Crystal & Symmetry & System & Theory & Remark & Result & observed \\
\hline
hexagonal CaP3Rh6Si & P-6m2 & - & DFT (r2SCAN) & - & density 8.31 g/cm³; energy above competing phases 1 meV/atom; cohesive energy 5.47 eV/atom; states at Fermi level 0.45 per eV per atom & - \\
hexagonal intermetallic Ac3RuIr2Sn3 & P-62m & pair: Ir Ru & PET-MAD, in a cluster expansion on structures that the potential relaxed and DFT didn't & or higher & temperature of full disorder by a learned potential's cluster expansion 4000 K & - \\
rhombohedral Na3IrF6 (sodium iridium fluoride) & R-3 & - & hybrid DFT (HSE06) & - & calculated band gap 4.80 eV & - \\
monoclinic BiCdIO2 & P21/m & - & r²SCAN+D4 & without LO-TO splitting & highest zone-center phonon 527 cm⁻¹ & - \\
cubic La3NSb & Pm-3m & - & isotropic Eliashberg theory in PBEsol & - & superconducting temperature by isotropic Eliashberg theory 4.8 K & - \\
rhombohedral intermetallic Ta6NbAl & R-3m & - & DFT (r2SCAN) & - & spin polarisation of the current, negative for the minority spin 0.0 %; lowest plasma frequency of any direction 5.05 eV; highest plasma frequency of any direction 5.21 eV; resistivity times mean free path 8.8 10⁻¹⁶ Ω m²; resistivity times mean free path, along the best axis 8.5 10⁻¹⁶ Ω m²; resistivity times mean free path, along the worst axis 8.9 10⁻¹⁶ Ω m² & - \\
tetragonal BrCl4K & I4/mcm & - & r²SCAN+rVV10 & - & density 2.50 g/cm³; cohesive energy 2.12 eV/atom & - \\
orthorhombic Rb2ZnH4 (rubidium zinc hydride) & Pnma & - & hybrid DFT (HSE06) & - & calculated least direct gap 5.23 eV & - \\
monoclinic RbBr3 (rubidium bromide) & P21/c & - & r²SCAN+rVV10 & - & formation energy -1.04 eV per atom & RbBr3 (Pnma): formation enthalpy -100 kcal/mol (298 K) \\
tetragonal intermetallic Nb4CoBe & P4/mcc & pair: Be Co & a learned potential & - & cost of the cheapest exchange of two atoms by a learned potential, in cells that it relaxed and DFT didn't -0.27 eV; height of the lowest other order in the smallest cells, or in any if it lies clearly below the crystal, by a learned potential, in cells that it relaxed and DFT didn't -18 meV per atom & - \\
monoclinic AgAuBr2 (silver gold bromide) & C2/m & - & DFT (r2SCAN) & - & density-of-states mass of the electrons 0.62 mₑ; electron mass in the lightest direction 0.30 mₑ; electron mass in the heaviest direction 1.01 mₑ; electrons' distance to the next band at their edge 1.52 eV; density-of-states mass of the holes 0.74 mₑ; hole mass in the lightest direction 0.42 mₑ & - \\
AuIn & P63/mmc & - & DFT (r2SCAN) & - & density 11.58 g/cm³; energy above competing phases -20 meV/atom; cohesive energy 3.19 eV/atom; states at Fermi level 0.41 per eV per atom & - \\
orthorhombic LiN (lithium nitride) & Immm & - & DFT (r2SCAN) & - & magnetic moment 0.00 μB per atom & - \\
monoclinic Br4HfI2Zr2 & Cm & - & r²SCAN, averaged at 300 K & - & mean hole mass 0.65 mₑ & - \\
monoclinic Ba15SrTi16O48 (barium strontium titanium oxide) & Cm & - & r²SCAN+rVV10 & - & density 5.98 g/cm³; energy above competing phases 1 meV/atom; cohesive energy 6.63 eV/atom & - \\
monoclinic Al2O4 & C2/m & - & hybrid DFT (HSE06) & - & calculated band gap 6.00 eV & - \\
trigonal GaO8S2Tl & P-3 & - & DFT (r2SCAN) & - & volume 13.8 Å³ per atom & - \\
hexagonal CuHScSi & P-6m2 & - & phonons alone in PBEsol, at 300 K & - & mean free path of electrons at 300 K 7.6 nm & - \\
Ba2Ca2CTe2 & I4/mmm & - & r²SCAN+rVV10 & - & volume 31.9 Å³ per atom & - \\
orthorhombic Cs2TiS3 (cesium titanium sulfide) & Cmcm & - & r²SCAN+rVV10 & - & formation energy -1.66 eV per atom & - \\
orthorhombic HgSnS3 (mercury tin sulfide) & C2221 & - & hybrid DFT (HSE06) & - & calculated band gap 2.03 eV & - \\
tetragonal YNi2Si2 (yttrium nickel silicide) & I4/mmm & - & DFT (r2SCAN) & - & density 5.89 g/cm³; energy above competing phases -60 meV/atom; cohesive energy 5.43 eV/atom; states at Fermi level 0.58 per eV per atom & - \\
rhombohedral HNSr2 & R-3m & - & DFT (r2SCAN) & - & magnetic moment 0.00 μB per atom & - \\
rhombohedral CMgN2 & R-3m & - & hybrid DFT (HSE06) & - & electronic permittivity 3.19; lowest optical vibration at Γ 255 cm⁻¹; highest vibration at Γ, with the longitudinal shift 2320 cm⁻¹ & - \\